DFT results

Crystal & Space group & System & Theory & Remark & log₁₀[Φ/(atoms m⁻¹ s⁻¹)] at 100 °C & log₁₀[Φ/(atoms m⁻¹ s⁻¹)] at 400 °C \\
\hline
Ni₃Al & Pm3̄m, cubic & oxygen hopping between interstitial positions, p(O₂) = 1 bar, dilute-solution approximation, compound formation neglected & PBEsol + harmonic transition-state theory on rescaled r²SCAN geometries and vibrations & not checked against measurements; run without spin, though r2SCAN would give the crystal moments; beyond the dilute limit, so only a formal value & 10.8 & 13.9 \\